DFT results

| formula | symmetry | theory | result | measured |
|---|---|---|---|---|
| ordered In0.2Ga0.8P0.6As0.4 | R3m, No. 160 | MACE-MPA-0+D3(BJ) (machine-learned potential) | Voigt–Reuss–Hill shear modulus 35.58 GPa; E_VRH 92.41 GPa; C11 132.2 GPa; C12 51.34 GPa; C13 43.85 GPa; C33 145.2 GPa | - |
| carborundum | P-6m2, No. 187 | LAK | electron effective mass 0.45 m₀ | SiC (α, P63mc): electron mass = 0.62 m_e (weighted average over directions) |